Computed values

r2SCAN+rVV10 run on tetragonal ZrO2:Al,Ta (P42/nmc, 3.12% Al and 3.12% Ta relative to all cations), no applied stress, one SQS realization with cell contents Zr30AlTaO64 finished: Q_Bader(Al), mean = 2.58 e, Q_Bader(Zr), mean = 2.70 e, Q_Bader(Ta), mean = 3.02 e, Q_Bader(O), mean = -1.35 e
PBEsol run on nickel impurity at the Σ5 (310)[001] symmetric tilt boundary in fcc rhodium, areal solute density 1.09 atoms/nm² (remark: the same calculation in r2SCAN missed its lab check) finished: energy change on moving the solute from its most stable bulk Rh site to the most stable segregation site (negative if bound) = -0.22 eV
PBEsol ΔSCF on r2SCAN+rVV10 geometries run on amorphous InGaZnO4 surface with OH at an areal density of 6.9 nm⁻², W atom (in F5W; bonded to 5 F, and to 2 O of the surface) of the adsorbed product of the step O-H* + WF6 → O-WF5* + HF, surface coverage 0.86 nm⁻² (remark: its lab check passed, but had no case like this; one small patch, and a learned potential made the glass; the surface is metastable, as it has a lower form; its calibration, in a metal, may not carry over; the product may have lower forms; less sure, as electrons probably drifted into a level that the hole pulls down; functionals disagree widely; less sure for a transition metal in a compound) finished: W 4f7/2 core ionization energy (relative to the vacuum level of the surface with no adsorbate, calibrated using one experimental peak) = 41.29 eV
r2SCAN run on wurtzite Al0.67Sc0.33N with B on 8.33% of the cation sites, (0001) film at +2% biaxial strain, one quasi-random Al28Sc16B4N48 cell (remark: not checked against measurements) finished: static dielectric constant perpendicular to c at fixed strain = 10.44, static dielectric constant parallel to c at constant strain, ε∥^S = 17.91
RPBE//rev-vdW-DF2 run on OH adsorbed on Mo(110) precovered with 10.7 O per nm², 1.12 nm² cell (remark: the same calculation in rev-vdW-DF2 missed its lab check on clean surfaces; the layer has a lower arrangement that the search missed) finished: reaction energy of formation from gaseous H2O and gaseous H2 = -0.66 eV, change in adsorption energy relative to the clean surface (positive = weaker binding) = 0.22 eV
r2SCAN+rVV10 run on hydroxylated α-cristobalite SiO2(101) with 4.9 single silanols per nm², reaction O-H* + PO(OMe)3 → O-PO(OMe)2* + MeOH (first ligand exchange), slab model with a 1.63 nm² lateral cell finished: q_Bader of the reacting H atom at the TS = 0.68 e, q_Bader of the reacting P atom at the TS = 3.76 e
ωB97M-V/SMD//B3LYP-D4 run on wet-etch step in which aqueous HF2⁻ cleaves Si(OH)F2-H at the Si-H bond, 3 added explicit waters, c(etchant) = 1 mol/L, along the associative path (remark: this method missed its lab check) finished: maximum Gibbs energy rise from the reactants or any on- or off-path minimum to a later transition state at 25 °C = 57.7 kJ/mol, log10(k_Eyring/s⁻¹) per bond at 25 °C with 1 mol/L etchant = 2.7, log10 of the bimolecular Eyring rate constant per bond (L mol⁻¹ s⁻¹, 25 °C, dilute limit) = 5.9
RPBE on r2SCAN geometries run on elemental ruthenium (Ru) (space group Fm-3m), H in an interstitial site at the coherent twin boundary with (111) twin plane (remark: not checked against measurements) finished: segregation energy at the lowest-energy site in the fault (negative = bound) = 0.154 eV, segregation energy at the lowest-energy site near the fault (negative = bound) = 0.015 eV
r2SCAN+rVV10 run on one Cu atom on a free-standing pristine WSe2 monolayer with the trigonal prismatic 1H structure, transition state for permeation through the layer finished: energy cost of deforming the sheet = 2.97 eV
HSE06+rVV10 on r2SCAN+rVV10 geometries run on one Cr atom on a perfect, vacancy-free 1T-ZrS2 ML sheet (freestanding) (remark: the same calculation in r2SCAN+rVV10 missed its lab check) finished: adsorption energy at the most stable site, relative to the isolated atom (positive = bound) = 2.50 eV
scalar-relativistic r2SCAN run on an isolated pair of neutral P and Sb atoms, lowest electronic state found, spin-unrestricted finished: expectation value of the total spin-squared operator S² at r = 2.2 Å = 0.00
transition-state theory on rev-vdW-DF2//r2SCAN+rVV10 run on amorphous Al2O3 with 7.2 OH per nm², reaction Mo(MeCp)(CO)2(NO) → Mo(MeCp)(CO)(NO)* + CO (Mo(MeCp)(CO)2(NO) = dicarbonyl(methylcyclopentadienyl)(nitrosyl)molybdenum) at a full inhibitor layer of acetic acid (bound by AcOH + OH* → C2H3O2* + H2O; 5.4 per nm²), less one molecule per cell,, 1.11 nm² cell, gas at 10 Pa (remark: not checked against measurements; one patch of a glass that a learned potential made; the reference layer relaxed to a lower form; the slab has a lower form; with estimated vibrations) finished: log10 of the first-order rate constant for reaction of the adsorbed species, in s⁻¹, at 250 °C = -19.4